{"formula": "tetragonal RhCu₂In", "sg": "I4̄m2", "xc": "GGA-PBEsol", "elastic constant C13 [GPa]": 150.5, "elastic constant C33 [GPa]": 202.8, "elastic constant C44 [GPa]": 73.27, "Poisson's ratio (Hill average)": 0.367, "longitudinal speed of sound in a polycrystal [km/s]": 4.730, "transverse speed of sound in a polycrystal [km/s]": 2.169}